Compound; Symmetry; Method; Result
K2 Na1 Te4 U1; P2/m; r²SCAN+rVV10; "electron effective mass along b 1.2 m₀; electron effective mass in a direction tilted 9 degrees from the a axis 19 m₀"
Cu1 Ga5 La6; Cmmm; r²SCAN; electronic DOS at the Fermi energy 0.88 per eV per atom
Ra2Sc2O5; Pbam; r²SCAN; "electron effective mass m_e* along the c direction 0.80 m₀; m_e* along a 1.4 m₀; electron effective mass along b 2.2 m₀"
CsNaSnF6; P312; r²SCAN; "electric field gradient V_zz at Cs -6.44 ×10²¹ V/m²; cesium electric field gradient (EFG) asymmetry parameter 0.00; magnitude of e²qQ/h at the Cs site 0.534 MHz; highest NQR transition frequency for Cs 0.114 MHz; electric field gradient V_zz at Na 0.58 ×10²¹ V/m²; sodium electric field gradient (EFG) asymmetry parameter 0.00"
SrCa5Au6; Cmmm; r²SCAN; "width of the photon-energy range with hyperbolic dispersion 0.00 eV; average interband ε₂ between 800 and 2500 nm 4.6"
C18H10F12I2N2; P-1; r²SCAN+rVV10; computed lowest direct bandgap including spin-orbit interaction 2.83 eV
Ce1 Ge2 Ni2; I4/mmm; r²SCAN; "width of the photon-energy range with hyperbolic dispersion 0.00 eV; average interband ε₂ between 800 and 2500 nm 34"
Ca2NiSi2; C2/m; r²SCAN; "NN Ni–Si separation 2.32 Å; NN Ca–Si separation 2.97 Å"